Simulation summary

rev-vdW-DF2 gives the reaction Rh(CH2CHCHCH2)(Cp)* → Rh(Cp)* + CH2CHCHCH2* on Rh(211) precovered with 7.9 NH per nm² (1.78 nm² cell) a Rh-C bond length in the transition state (breaking bond) of 2.83 angstrom, a rigid-slab imaginary frequency at the first-order saddle point, given as a positive number of 108 cm-1, a net Bader charge on the adsorbate in the activated complex of -0.40 e and a zero-point energy correction to the forward activation energy of -0.12 eV.